Simulation summary

r2SCAN run on zincblende ZnS (space group #216), nearest-neighbor Na_Zn–V_S pair, charge +1, atom: Na with 3 S at 2.63 Å, part of the defect finished: QTAIM atomic charge of Na in the ground state = 0.85 e
r2SCAN run on Pd2Si (space group P-62m), Na on Si's site, the lowest of the inequivalent sites finished: Na Bader charge = 0.76 e, magnetic moment on the Na atom = 0 μ_B, Ω_rel = 8.5 Å^3, closest Na-Pd contact = 2.60 Å, closest Na-Si contact = 3.25 Å
r2SCAN run on Si2 Zr1 (space group #63), interstitial Na diffusion, axis convention c < a < b finished: Bader charge on Na at the saddle point = 0.69 e, Na magnetic moment at the saddle point = 0 μ_B, relaxation volume ΔV_rel at the transition state = 25.0 Å^3, nearest sodium-silicon distance at the transition state = 2.39 Å, nearest sodium-zirconium distance at the transition state = 2.83 Å
r2SCAN run on C1 Mo2 (space group #60), interstitial Na diffusion, setting with a shortest and b longest finished: sodium Bader net charge in the minimum-energy state = 0.69 e, m_Na, lowest-energy state = 0 μ_B, ΔV_rel (ground state) = 12.9 Å^3, minimum Na-Mo distance in the ground state = 2.34 Å, minimum Na-C distance in the ground state = 2.36 Å